Simulation summary

At the GGA-PBEsol level, LiBa₂AgP₂ in P-6m2, no. 187 shows a calculated band gap of 0.4 eV.
According to rev-vdW-DF2, Ta₄W₅ in I4/mmm, no. 139 has a calculated band gap of 0.0 eV.
According to PBEsol+DMFT, ilmenite-type ZnTiO3 in R-3 (+2% biaxial strain in the (0001) plane) has a calculated band gap of 4.1 eV. When unstrained ZnTiO3 (R-3) is measured, the band gap is 3.06 eV.
According to r²SCAN, zinc-blende BeTe (+2.25% shear, axes [110] and [001]) has a calculated band gap of 2.3 eV. Measurements on unstrained BeTe (F-43m) find a band gap of 2.8 eV (indirect).